HfMoP2 in Imm2 by PET-MAD-S 1.6 (machine-learned potential) (remark: without LO-TO splitting) → top optical phonon 372 cm⁻¹
MnNiP in P-62m, S substituting for P (next to 6 Mn and 3 Ni), 1 in 9 by PET-OMat-S (machine-learned potential) → substitution energy 1.00 eV
Sc4AlN5 in C2/m by PET-OMat-S (machine-learned potential) → bulk modulus 199 GPa
β-germanium nitride in P63/m, neutral germanium vacancy defect, supercell of 28 atoms, under germanium-rich conditions by DFT (PBEsol) → defect formation energy 9.41 eV
TiZr2N3 in P-3m1, (10-10) slab, 11.0 Å thick film by DFT (PBE) → surface energy 2.46 J/m²
HZO in P-4m2, neutral hafnium vacancy defect, 24-atom simulation cell, with respect to the elemental phases by MACE-MPA-0+D3(BJ) (machine-learned potential) → defect formation energy 16.47 eV
Be2Zn3SeSTe3 in Pm by PET-MAD-S 1.6 (machine-learned potential) → energy of formation -0.65 eV per atom
Si2CGe in Pm, neutral germanium vacancy defect (site 1 of 2), 32 atoms/cell by DFT (PBEsol) → density of states within about 0.4 eV of the Fermi level 0.184 states/eV per atom
Cd2ZnSeTe2 in P3m1 by DFT (PBE) → theoretical band gap 0.44 eV
GaBSb2 in R3m, selenium substituting for antimony (next to 3 B and 1 Ga), 1 out of 14 by DFT (PBE) (remark: doubtful: it includes the strain energy of another functional's geometry) → substitution energy 0.72 eV
Pt2SSe3 in P2/m, sheet, 1 layer by DFT-LDA → electron affinity 4.73 eV
HfZrTiN3 in P3m1, neutral N vacancy (next to 3 Ti and 3 Zr), 24-atom cell by DFT (PBE) → density of states within about 0.4 eV of the Fermi level 0.378 states/eV per atom